Calculated properties

Q: What does WC give for trigonal Cd4Zn4S5Te3 (P3m1)?
A: The calculated occupied-unoccupied gap is 0.000 eV.

Task: estimate the PBEsol result for a substitutional Sn impurity at the Zn site (site 2 of 2) in triclinic CdHg2Zn2Te5 (P1) (sublattice concentration 1/6).
Answer: calculated occupied-unoccupied gap 0.000 eV

Task: estimate the r2SCAN result for Ga substituting for Cu in Cu3N (Pm-3m) (1 in 24).
Answer: calculated occupied-unoccupied gap 0.000 eV

Task: estimate the PBEsol result for a substitutional Si impurity at the Ga site (next to 4 P) in orthorhombic Ga8P3As3Sb2 (Amm2) (sublattice concentration 1/16).
Answer: calculated occupied-unoccupied gap 0.000 eV

Task: estimate the HSE12 result for a neutral Cl vacancy in monoclinic KICl2 (C2/c) (32-atom supercell).
Answer: calculated occupied-unoccupied gap 2.417 eV, cell spin magnetic moment 1 μ_B and max. atomic spin moment ms 0.486 μ_B

Task: estimate the DSH result for a neutral O vacancy (site 5 of 6) in Mg2CuTeO6 (P1) (30-atom cell).
Answer: calculated occupied-unoccupied gap 3.517 eV, cell spin magnetic moment 3 μ_B and max. atomic spin moment ms 0.892 μ_B

Q: What does LDA give for a neutral Mo vacancy (site 2 of 4) in monoclinic ordered MoSe0.75Te1.25 (Pm) (24-atom supercell)?
A: The calculated occupied-unoccupied gap is 0.000 eV.

Q: What does MS-B86bl give for a neutral Hg vacancy (site 2 of 2) in CdHg3Te4 (P-4m2) (32-atom cell)?
A: The calculated occupied-unoccupied gap is 0.000 eV.

Q: What does PBEsol give for a neutral Te vacancy (site 5 of 6) in a sheet of Bi5SbSe3Te6 (30-atom supercell)?
A: The calculated occupied-unoccupied gap is 0.216 eV.

Q: What does HSE06 give for a neutral native O interstitial in monoclinic VTaO4 (P2/c) (24-atom supercell)?
A: The calculated occupied-unoccupied gap is 1.650 eV, the cell spin magnetic moment is 6 μ_B and the max. atomic spin moment ms is 1.638 μ_B.

Q: What does SG4 give for a neutral Te vacancy in Pb2CdSe2Te (Immm) (30-atom cell)?
A: The calculated occupied-unoccupied gap is 0.000 eV.

Q: What does DD-RSH-CAM give for a substitutional Co impurity at the B site in cubic BN (F-43m) (x_Co = 6.25%)?
A: The calculated occupied-unoccupied gap is 0.000 eV, the cell spin magnetic moment is 2 μ_B and the max. atomic spin moment ms is 2.358 μ_B.

Q: What does AM05 give for a substitutional Be impurity at the Hg site in tiemannite (HgSe) (sublattice concentration 1/16)?
A: The calculated occupied-unoccupied gap is 0.000 eV.

Task: estimate the HSE06 result for Gd substituting for Tb in Ba2TbSbO6 (Fm-3m) (1 in 4).
Answer: calculated occupied-unoccupied gap 4.456 eV, cell spin magnetic moment 25 μ_B and max. atomic spin moment ms 6.831 μ_B

Q: What does GFN1-xTB (tight binding) give for rhombohedral Ge13Si (R3)?
A: The calculated occupied-unoccupied gap is 0.070 eV.

Q: What does HSE06 give for a neutral N vacancy (site 2 of 4) in monoclinic Ba2NbN3 (C2/c) (24-atom supercell)?
A: The calculated occupied-unoccupied gap is 0.000 eV.

Q: What does r2SCAN give for Se substituting for Br (23-fold site) in Sr7H12Br2 (P-6) (1 in 4)?
A: The calculated occupied-unoccupied gap is 0.000 eV.

Q: What does SOGGA give for orthorhombic MgHfPt2Bi2 (Fdd2)?
A: The calculated occupied-unoccupied gap is 0.000 eV.

Task: estimate the r2SCAN result for a neutral Sr vacancy in orthorhombic SrCa2Pt (Pnma) (32-atom supercell).
Answer: calculated occupied-unoccupied gap 0.000 eV

Q: What does DD-r2SCANH give for a substitutional Na impurity at the Mg site (site 1 of 2) in trigonal Mg2SiO4 (P-3m1) (sublattice concentration 1/12)?
A: The calculated occupied-unoccupied gap is 0.000 eV, the cell spin magnetic moment is 1 μ_B and the max. atomic spin moment ms is 0.065 μ_B.

Q: What does HSE06 give for a substitutional Cr impurity at the Pt site in triclinic CuPtF6 (P-1) (sublattice concentration 1/6)?
A: The calculated occupied-unoccupied gap is 2.468 eV, the cell spin magnetic moment is 8 μ_B and the max. atomic spin moment ms is 1.724 μ_B.

Q: What does r2SCAN+rVV10 give for a neutral O vacancy (site 2 of 3) in triclinic KCr3O8 (P-1) (36-atom supercell)?
A: The calculated occupied-unoccupied gap is 0.206 eV.

Q: What does DD-RSH-CAM give for Hf substituting for Zn in rock-salt ZnO (Fm-3m) (1 in 27)?
A: The calculated occupied-unoccupied gap is 0.000 eV.

Q: What does WC give for V substituting for Cd in chalcopyrite CdGeP2 (I-42d) (25% V)?
A: The calculated occupied-unoccupied gap is 0.000 eV.